Computed values

iPrOH adsorbed on bare Mo(110), coverage 0.89 per nm², intact by vdW-DF2 → min. d(O–Mo), adsorbate O to surface Mo 2.48 angstrom